First-principles data

* ligand detachment step Rh(CH3C(O)CHC(CH2)O)(CH3COCHCOCH3)* → Rh(CH3COCHCOCH3)* + CH3C(O)CHC(CH2)O* on Rh(100), acac: acetylacetonate: rev-vdW-DF2 (remark: this method missed its lab check; DFT didn't follow the whole path) activation energy from the adsorbed reactant 1.28 eV
* the reaction H2* → 2 H* on Ni-terminated δ-Ni2Si(100) (axes b < a < c) precovered with 13.4 Si per nm², 1.05 nm² cell: r2SCAN+rVV10//rev-vdW-DF2 (remark: the same calculation in rev-vdW-DF2 missed its lab check on clean surfaces' barriers) activation energy from the adsorbed reactant 0.66 eV, TS energy vs. gas-phase reactant 0.58 eV
* CF3* → CF2* + F* on Pt(111): rev-vdW-DF2 (remark: this method missed its lab check) activation energy from the adsorbed reactant 0.82 eV
* dissociation of adsorbed Al(CH3CH(CH2)CH3)2(EtCp) into Al(CH3CH(CH2)CH3)(EtCp) and CH3CH(CH2)CH3, both adsorbed, on Al-terminated Ni2Al3(10-11): RPBE//rev-vdW-DF2 (remark: an adsorbate's ring lies on the surface, and has nearly left its metal; the barrier may be too low, as DFT didn't follow the whole path) activation energy from the adsorbed reactant 0.62 eV
* reaction Si(CH3)2(N(C(CH3)(NCH(CH3)2))(CH(CH3)2))* → Si(CH3)(N(C(CH3)(NCH(CH3)2))(CH(CH3)2))* + CH3* on Co(0001): optB88-vdW//rev-vdW-DF2 (remark: the same calculation in rev-vdW-DF2 missed its lab check) activation energy from the adsorbed reactant 0.90 eV
* the reaction Ir(CH2CH)* → Ir* + CH2CH* on Ir(100): rev-vdW-DF2 (remark: this method missed its lab check) activation energy from the adsorbed reactant 0.44 eV
* surface reaction SiH3Cl(a) → SiH3(a) + Cl(a) on the Si termination of tetragonal WSi2(112) in the presence of 8.0 preadsorbed Cl atoms per nm², 1.24 nm² surface supercell: r2SCAN+rVV10//rev-vdW-DF2 (remark: the same calculation in rev-vdW-DF2 missed its lab check on clean surfaces' barriers; the surface itself rearranges; the layer has a lower arrangement that the search missed; may include a further rebuilding of the surface) activation energy from the adsorbed reactant 2.27 eV
* reaction Sc(CH3NCH2)(N(CH3)2)* → Sc(N(CH3)2)* + CH3NCH2* on Sc/Si-terminated ScSi(010) (axes c < a < b): RPBE//rev-vdW-DF2 activation energy from the adsorbed reactant 2.05 eV
* reaction Co(acac)2* → Co(acac)* + acac* on Si-terminated CoSi2(111) precovered with 5.4 Cl per nm², 1.49 nm² cell, acac: acetylacetonate: RPBE//rev-vdW-DF2 (remark: a lower path may have been missed; DFT didn't follow the whole path) activation energy from the adsorbed reactant 0.17 eV, TS energy vs. gas-phase reactant 0.23 eV
* the reaction CH3I* → CH3* + I* on Al/Cu-terminated η2-CuAl(001) (axes b < c < a): RPBE//rev-vdW-DF2 activation energy from the adsorbed reactant 0.58 eV, TS energy vs. gas-phase reactant 0.49 eV
* the reaction SiFI3* → SiFI2* + I* on Si-terminated Mo5Si3(110): r2SCAN+rVV10//rev-vdW-DF2 (remark: the same calculation in rev-vdW-DF2 missed its lab check) activation energy from the adsorbed reactant 0.21 eV, TS energy vs. gas-phase reactant -0.56 eV
* the reaction Hf(NH3)Br* → Hf(NH2)Br* + H* on Hf/N-terminated HfN(100): r2SCAN+rVV10//rev-vdW-DF2 (remark: the same calculation in rev-vdW-DF2 missed its lab check; the barrier may be too low, as DFT didn't follow the whole path) activation energy from the adsorbed reactant 0.42 eV
* the reaction Ni(CH2CHCH2)(Cp)* → Ni(Cp)* + CH2CHCH2* on Si-terminated NiSi2(111) precovered with 7.8 Cl per nm², 1.15 nm² cell: rev-vdW-DF2 (remark: this method missed its lab check on clean surfaces' barriers; the surface itself rearranges; the layer rearranges into a higher form than its reference, and a lower one may exist) activation energy from the adsorbed reactant 1.81 eV, TS energy vs. gas-phase reactant 1.15 eV
* reaction AlH3(N(CH3)3)* → AlH3* + N(CH3)3* on Al-terminated RuAl(100) precovered with 1.9 dmbd per nm², 1.61 nm² cell, dmbd: 2,3-dimethylbutadiene: r2SCAN+rVV10//rev-vdW-DF2 (remark: the same calculation in rev-vdW-DF2 missed its lab check on clean surfaces' barriers; only an estimate, as no saddle converged) activation energy from the adsorbed reactant 1.26 eV, TS energy vs. gas-phase reactant -0.97 eV
* reaction Mo(CH2CHCH2)Cp(CO)2* → Mo(CH2CHCH2)Cp(CO)* + CO* on Mo(321): RPBE//rev-vdW-DF2 (remark: an adsorbate's ring lies on the surface, and has nearly left its metal) activation energy from the adsorbed reactant 0.37 eV
* reaction TiCpCl3* → Ti(cyclo[CCHCHCHCH])Cl3* + H* on Si-terminated C54-TiSi2(111) precovered with 3.3 (Cp) per nm², 1.82 nm² surface supercell: optB88-vdW//rev-vdW-DF2 (remark: the same calculation in rev-vdW-DF2 missed its lab check on clean surfaces' barriers; a lower path may have been missed) activation energy from the adsorbed reactant 1.80 eV, TS energy vs. gas-phase reactant 0.95 eV
* SiH3CH3* → CH3* + SiH3* on iPr-amd-precovered (1.3 nm⁻²) Ni/Si-terminated NiSi(111), 1.54 nm² cell, iPr-amd: N,N'-diisopropylacetamidinate: RPBE//rev-vdW-DF2 (remark: an adsorbed state may be short-lived; only an estimate, as no saddle converged; the reactant is unbound in this method, so this means little) activation energy from the adsorbed reactant 1.64 eV
* elementary step AlHI* + * → AlI* + H* on NiAl(100) with Al termination: optB88-vdW//rev-vdW-DF2 (remark: the same calculation in rev-vdW-DF2 missed its lab check) activation energy from the adsorbed reactant 0.35 eV
* the reaction Hf(N(CH3)2)3(Cp)* → Hf(CH3NCH2)(N(CH3)2)2(Cp)* + H* on Si-terminated HfSi(210) (axes b < c < a): r2SCAN+rVV10//rev-vdW-DF2 (remark: the same calculation in rev-vdW-DF2 missed its lab check; DFT didn't follow the whole path) activation energy from the adsorbed reactant 0.86 eV, TS energy vs. gas-phase reactant -0.94 eV
* reaction MoH2(cyclo[CCHCHCHCH])(Cp)* → MoH2(Cp)* + cyclo[CCHCHCHCH]* on Mo/N-terminated β-Mo2N(001): r2SCAN+rVV10//rev-vdW-DF2 (remark: the same calculation in rev-vdW-DF2 missed its lab check; an adsorbate's ring lies on the surface, and has nearly left its metal) activation energy from the adsorbed reactant 0.21 eV
* reaction AlH2(MeCp)* → AlH(MeCp)* + H* on Al-terminated D023-ZrAl3(110): optB88-vdW//rev-vdW-DF2 (remark: the same calculation in rev-vdW-DF2 missed its lab check) activation energy from the adsorbed reactant 0.43 eV, TS energy vs. gas-phase reactant -2.13 eV
* surface reaction MoOCl4(a) → MoOCl3(a) + Cl(a) on the Si termination of tetragonal MoSi2(112) in the presence of 6.5 preadsorbed Cl atoms per nm², 1.24 nm² surface supercell: r2SCAN+rVV10//rev-vdW-DF2 (remark: the same calculation in rev-vdW-DF2 missed its lab check on clean surfaces' barriers; the surface itself rearranges; the layer rearranges into a higher form than its reference, and a lower one may exist; an adsorbed state may be short-lived; the saddle has no imaginary mode on a rigid slab; may include a further rebuilding of the surface) activation energy from the adsorbed reactant 0.63 eV
* reaction Cu(iPr-amd)* → Cu(CH3CH(CH2)NC(CH3)NCH(CH3)CH3)* + H* on Al-terminated θ-CuAl2(001) precovered with 16.4 H per nm², 1.83 nm² cell, iPr-amd: N,N'-diisopropylacetamidinate: RPBE//rev-vdW-DF2 (remark: the surface itself rearranges; the layer rearranges into a higher form than its reference, and a lower one may exist; may include a further rebuilding of the surface) activation energy from the adsorbed reactant 2.19 eV, transition-state energy relative to that on the clean surface, both referenced to the gas phase 1.13 eV
* reaction cyclo[C(CH3)(Si)CHCHCHCH]* → (MeCp)* + Si* on Si-terminated ZrSi2(021) (axes c < a < b): rev-vdW-DF2 (remark: this method missed its lab check) activation energy from the adsorbed reactant 0.23 eV
* reaction Ti(CH3)2Cp2* → Ti(CH3)2(Cp)* + (Cp)* on Si-terminated TiSi(210) (axes b < c < a): RPBE//rev-vdW-DF2 (remark: DFT didn't follow the whole path; the saddle is mainly another motion than the bond's breaking; the reactant is unbound in this method, so this means little) activation energy from the adsorbed reactant 1.57 eV
* reaction Ru(Me-amd)2(CO)2* → Ru(Me-amd)2(CO)* + CO* on Ru(10-15) precovered with 5.9 Al per nm², 1.69 nm² cell, Me-amd: N,N'-dimethylacetamidinate: RPBE//rev-vdW-DF2 (remark: only an estimate, as no saddle converged; further bonds break past the saddle) activation energy from the adsorbed reactant 0.27 eV, TS energy vs. gas-phase reactant -0.76 eV
* Al(CH3)2Cl* → Al(CH3)2* + Cl* over Al-terminated Al3Ta(110) in the presence of 8.6 CH3O per nm², 1.4 nm² surface supercell: optB88-vdW//rev-vdW-DF2 (remark: the same calculation in rev-vdW-DF2 missed its lab check on clean surfaces' barriers; an adsorbed state may be short-lived; the layer has a lower arrangement that the search missed; the saddle has no imaginary mode on a rigid slab; the surface itself rearranges; the layer rearranges into a higher form than its reference, and a lower one may exist) activation energy from the adsorbed reactant 2.00 eV
* reaction Ta(CH2)* → Ta* + CH2* on N-terminated ε-TaN(10-11): rev-vdW-DF2 (remark: this method missed its lab check) activation energy from the adsorbed reactant 0.78 eV
* SiH3CH3* dissociation into SiH2CH3* and H* on Si-terminated Mo3Si(110) with 7.4 preadsorbed Br atoms per nm², 1.35 nm² surface supercell: RPBE//rev-vdW-DF2 (remark: the layer rearranges into a higher form than its reference, and a lower one may exist; the reactant is unbound in this method, so this means little) activation energy from the adsorbed reactant 1.82 eV
* H elimination from adsorbed SiH3N(CH3)2 to adsorbed SiH2N(CH3)2 on Si-terminated PtSi(011) (lattice axes b < a < c) carrying 6.3 Cl/nm², 1.58 nm² surface supercell: r2SCAN+rVV10//rev-vdW-DF2 (remark: the same calculation in rev-vdW-DF2 missed its lab check on clean surfaces' barriers) activation energy from the adsorbed reactant 0.90 eV, TS energy vs. gas-phase reactant 0.53 eV
* reaction Ti(CH3NCH2)(N(CH3)2)* → Ti(N(CH3)2)* + CH3NCH2* on Si/Ti-terminated Ti5Si3(0001): RPBE//rev-vdW-DF2 (remark: the program warned about an electronic state) activation energy from the adsorbed reactant 0.75 eV